First-principles data

Calculations on Ba3SrCd4Sb4Br4 in Pm with HSE06 (remark: doubtful: it includes the strain energy of another functional's geometry) yield an energy relative to the composition-weighted average of SrCdSbBr and BaCdSbBr in their R-3m forms of -1.016 meV atom⁻¹. With r2SCAN, we obtain for the (010) surface of Ca2Cu2Ga in C2/c (5.6 Å film) a density of states within about 0.2 eV of the Fermi energy of 0.640 states/eV per atom. With r2SCAN+SOC, we obtain for MgSc3Ru2 in P4/mmm a density of states within about 0.4 eV of the Fermi energy of 0.545 states/eV per atom. With MACE-MPA-0 (machine-learned potential), we obtain for Hf4Se in I-42d a C44 of 25.48 GPa, a Voigt-Reuss-Hill Poisson ratio ν_VRH of 0.384, a longitudinal wave velocity of the polycrystalline aggregate of 3.774 km s⁻¹, a speed of sound (shear waves, polycrystal) of 1.639 km s⁻¹ and a Debye temperature (elastic) of 199.0 K. Calculations on a neutral Yb-on-Mn antisite defect in Yb2MnS4 in Fd-3m (relative to the pure elements, supercell of 28 atoms) with PBEsol (remark: doubtful) yield a defect formation energy of -2.94 eV. With HSE06, we obtain for a (010) slab of TiCu2 in Cmcm (slab thickness = 6.8 Å) a calculated Eg of 0.00 eV. Calculations on PtCuBi2 in P-3m1 with r2SCAN yield a density of states within about 0.4 eV of the Fermi energy of 0.394 states/eV per atom. Calculations on a neutral S vacancy defect in Tl6SBr4 in P4/mnc (44-atom simulation cell) with HSE06 yield a calculated maximum gap around the Fermi energy of 1.156 eV and a calculated gap between the highest occupied and lowest unoccupied levels of 1.136 eV. Calculations on a neutral Au vacancy (4-fold site) in YAu2GaAl in P4/nmm (30-atom cell, from the pure elements) with PBEsol yield a defect formation energy of 1.16 eV. Calculations on Y3RhPd2Ga3 in P-62m with MACE-MPA-0 (machine-learned potential) yield an E_f of -0.90 eV atom⁻¹. Calculations on V2Pd5 in C2/c with r2SCAN (remark: doubtful: it includes the strain energy of another functional's geometry) yield an E_f of -0.22 eV atom⁻¹. With PBEsol, we obtain for a Zn-for-Al substitution (site 2 of 3) in ordered In0.625Al0.375As in Cm (on 1 of 6 sublattice sites) a calculated maximum gap around the Fermi energy of 0.256 eV and a calculated gap between the highest occupied and lowest unoccupied levels of 0.000 eV.